GaAl$_{4}$N$_{2}$As$_{3}$ (I$\bar{4}$m2), at 12 GPa by PET-OMat-S (machine-learned potential) => volume 16 Å³ per atom
CdH$_{2}$ (Pbcn) by r2SCAN => volume 12 Å³ per atom
C$_{14}$H$_{16}$Ag$_{2}$N$_{6}$O$_{8}$ (P$\bar{1}$) by HSE06+D3(BJ) => calculated lowest direct bandgap 4.319 eV
MnSnS$_{3}$ (P2$_{1}$/m), FM by r²SCAN+rVV10 => DOS near E$_{F}$ (about ±0.2 eV) 0.264 states/eV per atom, spin polarization P close to the Fermi level -21.29 %, maximum spin magnetic moment on a single atom 4.131 μB
Cu$_{2}$MgCl$_{4}$ (C2) by BEEF-vdW => configurational energy (I$\bar{4}$2m ordering taken as zero) 0.485 meV per atom
MgRuAl (Amm2) by PBEsol => lowest zone-center optical phonon frequency (negative if imaginary) 82.34 1/cm
CsHgInF$_{6}$ (P312) by PBEsol => formation energy from the elements -2.3 eV per atom
Ca$_{3}$Nb$_{2}$O$_{8}$ (R$\bar{3}$m) by PBEsol0 => calculated band-gap energy 6.4 eV
TiNi$_{3}$Ge$_{2}$ (P6$_{3}$/mmc), [0001] axis strained uniaxially by -0.8% by r2SCAN => mean ε$_{trans}$ 0.190 %
Cd$_{2}$Al$_{3}$GaSe$_{8}$ (C2) by HSE06 => formation energy from the elements -0.9 eV per atom
La$_{3}$SnN$_{2}$ (I4/mmm) by r2SCAN => cell length a 4.891 Å, lattice parameter c 12.35 Å, density 6.333 g cm⁻³, mean distance to the closest neighbouring atom 2.628 Å
Cu$_{2}$InGaO$_{4}$ (R$\bar{3}$m) by SevenNet-l3i5 (machine-learned potential) => volume 13 Å³ per atom